Calculated properties

MACE-MPA-0 (machine-learned potential) predicts that Zr₅Se₄ [I4/m, No. 87] has a ΔEf of -1.17 eV per atom.
HSE predicts that SiTe₃ [P4/mmm, No. 123] has a calculated bandgap energy of 0.00 eV.
r2SCAN+rVV10 gives CuCoSe₂ [P4̄m2, No. 115] (on the lattice of MnCoSe2) (remark: doubtful: it relaxed to a cell whose proportions differ from the given one's by over 8%) a net magnetic moment μ of 0.84 μB/atom.
rev-vdW-DF2 predicts that V₂MoTe₆ [P6̄m2, No. 187] has a maximum spin magnetic moment on a single atom of 0.891 μB.
PET-OMat-S (machine-learned potential) gives Ir₂Pt₅Ge₃Si₅ [R3m, No. 160] a ΔEf of -0.13 eV per atom.
r²SCAN predicts that Pd₉Pb₂Ge [P3̄m1, No. 164] (on the lattice of Pd9SnPb2) has a mean nearest-neighbour distance of 2.808 Å and a Ge-site bond length averaged over the 12 nearest neighbours of 2.827 Å.
SCAN gives HfZrNi₄Si₄ [Cmmm, No. 65] a calculated bandgap energy of 0.00 eV.
r²SCAN gives TaVSi₂As₂ [P4mm, No. 99] (+3.6% biaxial strain in the (110) plane) an atomic volume of 16.1 Å^3/atom.
HSE predicts that Hf₃Bi₂Sb [Cmcm, No. 63] has a calculated bandgap energy of 0.00 eV.
GGA-PBEsol gives ZnSnBi2 [I-42d] an atomic volume of 34.1 Å^3/atom.
HSE predicts that La₃Au₂ [I4/mmm, No. 139] (remark: doubtful: it relaxed to a cell whose proportions differ from the given one's by over 8%) has an atomic volume of 29.7 Å^3/atom.
r²SCAN predicts that AuCuCoSn [Ama2, No. 40] has a DOS within ~0.2 eV of EF of 0.467 states/eV per atom, a spin polarisation near the Fermi level of -33.80 % and a maximum spin magnetic moment on a single atom of 1.666 μB.
HSE12 gives Cr₂AgCu [P4/mmm, No. 123] (remark: doubtful: it relaxed to a cell whose proportions differ from the given one's by over 8%) a DOS within ~0.4 eV of EF of 0.306 states/eV per atom and a maximum spin magnetic moment on a single atom of 4.054 μB.
PET-OMat-S (machine-learned potential) predicts that Ta5Cr4Co [P4/mmm] has a single-crystal elastic constant C44 of 52.49 GPa, a Voigt-Reuss-Hill Poisson ratio ν_VRH of 0.354, a vL (polycrystal) of 4.793 km/s, a transverse sound velocity vt of the polycrystalline aggregate of 2.281 km/s and a ΘD (elastic) of 311.5 K.
DFT-LDA gives IrRe3 [Pm-3m] an atomic volume of 14.2 Å^3/atom.
r2SCAN50 predicts that Bi₃SbSe₂Te₄ [Pm, No. 6] (-2% biaxial strain in the (010) plane) has a calculated Eg^dir of 1.942 eV.